Computed values

Tl2InTiCl6 in R-3, Pt_Ti defect, 1 of 4 replaced
functional: GGA-PBEsol
remark: doubtful
energy of substitution: 4.46 eV